We ran PW6B95-D3(BJ)//ωB97X-D3(BJ) on an intermediate of the gas-phase ligand exchange Pt(MeCp)(CH3)3 + AlH3 → PtH(MeCp)(CH3)2 + AlH2(CH3) (singlet, with both the old and the new bonds) (remark: not checked against measurements) and found that its enthalpy relative to the separated reactants at 298 K is -31.8 kJ mol⁻¹.